Calculated properties

a-In–Ga–Zn–O with cation ratio In:Ga:Zn = 4:1:1, O atom (bonded to 4 In; 2.68 Å from the defect) at an O vacancy (charge 0; the missing O was bonded to 4 In; nearest metals In at 2.0 Å, In at 2.1 Å, In at 2.5 Å, In at 2.7 Å and Ga at 3.4 Å) / LAK on r²SCAN geometries (remark: such values missed their lab check; a learned potential made the glass) / ¹⁷O quadrupole coupling constant (C_Q): -3.11 MHz
rhombohedral Bi2Se3 [R-3m], Cl on Se's site, on the 6c site with 3 Bi neighbours at a mean 2.85 Å / HSE06 + a hydrogenic model with r²SCAN's band mass (remark: spin-orbit coupling matters here, and is left out; this method missed its lab check) / (0/1+) level relative to the valence band maximum: 0.84 eV / (0/1+) level's depth below the conduction band minimum: 0.00 eV
surface reaction RhH(CO)₄_ads → Rh(CO)₄_ads + H_ads on Rh(111) with 7.9 × 10¹⁴ cm⁻² of preadsorbed O, lateral cell area: 1.01 nm² / RPBE//rev-vdW-DF2 (remark: the layer rearranges into a higher form than its reference, and a lower one may exist; the search may have missed a lower arrangement of the layer; the saddle is mainly another motion than the bond's breaking) / ETS relative to the gas-phase reactant: 0.55 eV
β-Si₃N₄, Al_Si-Si_N pair, charge +1, spin 1/2, on the N site with 3 Si at a mean 1.73 Å, about C1 symmetry, nucleus: N with 2 Si at 1.68 to 1.71 Å and 1 Al at 1.79 Å, 2.67 Å from the atom with the most spin / DD-PBE0 on HSE06 geometries (remark: this charge is never the stable one) / isotropic hyperfine parameter A_iso of ¹⁴N: 26.3 MHz / nitrogen-14 anisotropic hyperfine parameter (A∥ − a)/2: 5.14 MHz / net spin within the atom's Voronoi cell: 0.099 electrons